{"formula": "Li2Fe3Ir8Al3", "sg": "Pm-3m", "case": "(211) surface", "xc": "DFT-r2SCAN", "E_surf [J m⁻²]": 2.70}